{"compound": "the reaction Cu(hfac)* → Cu(CF3C(O)CC(CF3)O)* + H* on Al-terminated θ-CuAl2(001)", "system": "hfac: hexafluoroacetylacetonate", "method": "harmonic transition-state theory on r2SCAN+rVV10//rev-vdW-DF2", "remark": "the same calculation in rev-vdW-DF2 missed its lab check on barriers; the barrier may be too low, as DFT didn't follow the whole path", "lg(k_fwd/s⁻¹) at 200 °C": -8.9, "lg(k_fwd/s⁻¹) at 300 °C": -4.9, "lg(k_fwd/s⁻¹) at 400 °C": -2.1, "log10(k_rev/s⁻¹) at 300 °C, per site at unit coverages": 3.7}
{"compound": "reaction Ru(C2H5)Cp(CO)2* → Ru(cyclo[CCHCHCHCH])(C2H5)(CO)2* + H* on Ru(10-15) precovered with 8.9 NH per nm²", "system": "cell cross-section 1.69 nm^2", "method": "harmonic transition-state theory on RPBE//rev-vdW-DF2", "remark": "may be too fast, as any rise to the separated fragments isn't counted; the reactant is unbound in this method, so this means little", "lg(k_fwd/s⁻¹) at 200 °C": 4.3, "lg(k_fwd/s⁻¹) at 300 °C": 5.9, "lg(k_fwd/s⁻¹) at 400 °C": 7.1}
{"compound": "the reaction MoF6* → MoF5* + F* on Mo(110) precovered with 10.7 NH per nm²", "system": "1.12 nm² cell", "method": "harmonic transition-state theory on RPBE//rev-vdW-DF2", "remark": "DFT didn't follow the whole path; may be too fast, as any rise to the separated fragments isn't counted", "lg(k_fwd/s⁻¹) at 200 °C": -8.1, "lg(k_fwd/s⁻¹) at 300 °C": -4.9, "lg(k_fwd/s⁻¹) at 400 °C": -2.6}
{"compound": "elementary step SiHOC(CF3)(CHC(CF3)(O))* → SiOC(CF3)(CHC(CF3)(O))* + H* over the Rh(111) slab", "method": "harmonic transition-state theory on optB88-vdW//rev-vdW-DF2", "remark": "the same calculation in rev-vdW-DF2 missed its lab check on barriers", "lg(k_fwd/s⁻¹) at 200 °C": 11.2, "lg(k_fwd/s⁻¹) at 300 °C": 11.6, "lg(k_fwd/s⁻¹) at 400 °C": 11.8, "log10(k_rev/s⁻¹) at 300 °C, per site at unit coverages": 10.3}
{"compound": "cleavage of Ti(C2H5)I3* into TiI3* and C2H5* on γ-TiAl(110) terminated by Al", "method": "harmonic transition-state theory on rev-vdW-DF2", "remark": "this method missed its lab check on barriers", "lg(k_fwd/s⁻¹) at 200 °C": 8.6, "lg(k_fwd/s⁻¹) at 300 °C": 9.4, "lg(k_fwd/s⁻¹) at 400 °C": 10.0, "log10(k_rev/s⁻¹) at 300 °C, per site at unit coverages": 9.2}
{"compound": "surface reaction CoCl2(ads) + SiH3(ads) → CoCl(ads) + SiH3Cl(ads) on Si-terminated CoSi2(111)", "method": "harmonic transition-state theory on optB88-vdW//rev-vdW-DF2", "remark": "the same calculation in rev-vdW-DF2 missed its lab check on barriers; only an estimate, as no saddle converged; further bonds break past the saddle", "log10 of the forward rate constant in s⁻¹ at 200 °C, per site at unit coverages": 6.0, "log10 of the forward rate constant in s⁻¹ at 300 °C, per site at unit coverages": 7.0, "log10 of the forward rate constant in s⁻¹ at 400 °C, per site at unit coverages": 7.7, "log10(k_rev/s⁻¹) at 300 °C, per site at unit coverages": 11.0}
{"compound": "H–I bond cleavage (HI* → H* + I*) on the Si termination of hexagonal MoSi2(10-11)", "method": "harmonic transition-state theory on optB88-vdW//rev-vdW-DF2", "remark": "the same calculation in rev-vdW-DF2 missed its lab check on barriers", "lg(k_fwd/s⁻¹) at 200 °C": 11.8, "lg(k_fwd/s⁻¹) at 300 °C": 11.8, "lg(k_fwd/s⁻¹) at 400 °C": 11.8, "log₁₀ of the surface reaction probability per collision from the gas phase at 300 °C": -0.2}
{"compound": "Mo(NH2)(PF3)3(ad) → Mo(NH)(PF3)3(ad) + H(ad) on β-Mo2N(001) (Mo/N-terminated)", "method": "harmonic transition-state theory on optB88-vdW//rev-vdW-DF2", "remark": "the same calculation in rev-vdW-DF2 missed its lab check on barriers", "lg(k_fwd/s⁻¹) at 200 °C": -2.0, "lg(k_fwd/s⁻¹) at 300 °C": 0.6, "lg(k_fwd/s⁻¹) at 400 °C": 2.5, "log10(k_rev/s⁻¹) at 300 °C, per site at unit coverages": 2.5}
{"compound": "decomposition of surface-bound CF into carbon and F adatoms on W(110)", "method": "harmonic transition-state theory on r2SCAN+rVV10//rev-vdW-DF2", "remark": "the same calculation in rev-vdW-DF2 missed its lab check on barriers", "lg(k_fwd/s⁻¹) at 200 °C": 4.8, "lg(k_fwd/s⁻¹) at 300 °C": 6.2, "lg(k_fwd/s⁻¹) at 400 °C": 7.2, "log10(k_rev/s⁻¹) at 300 °C, per site at unit coverages": -7.0}
{"compound": "IrO(acac)* → IrO* + acac* on Ir(111)", "system": "acac: acetylacetonate", "method": "harmonic transition-state theory on rev-vdW-DF2", "remark": "this method missed its lab check on barriers; DFT didn't follow the whole path; the saddle is mainly another motion than the bond's breaking", "lg(k_fwd/s⁻¹) at 200 °C": 7.4, "lg(k_fwd/s⁻¹) at 300 °C": 8.3, "lg(k_fwd/s⁻¹) at 400 °C": 9.0, "log10(k_rev/s⁻¹) at 300 °C, per site at unit coverages": 4.0}